Computed values

| crystal | case | method | calculated direct band gap [eV] | measured |
|---|---|---|---|---|
| wurtzite CdSe | +2.4% uniaxial deformation along [1-100], cell otherwise fixed | DFT (LDA) | 0.242 | unstrained CdSe (P63mc): band gap 1.74 eV (300 K) |